DFT results

amorphous SiO2 with 4.1 OH per nm², reaction O-H* + Ru(EtCp)2 → O-Ru(EtCp)* + EtCpH (Ru(EtCp)2 = bis(ethylcyclopentadienyl)ruthenium) at a full inhibitor layer of CF3COOH (bound by CF3COOH + OH* → C2O2F3* + H2O; 3.4 per nm²), 1.45 nm² cell, gas at 10 Pa by transition-state theory on r2SCAN+rVV10 (remark: not checked against measurements; a higher saddle may lie on the way; crowded by its periodic images; from a constrained structure, not a true saddle; one patch of a glass that a learned potential made; the slab has a lower form; with estimated vibrations) -> base-10 logarithm of the Arrhenius A factor for reaction from the adsorbed precursor state in s⁻¹ at 250 °C 11.1, log10 of the surface reaction rate constant relative to the adsorbed state, k in s⁻¹, T = 250 °C -21.3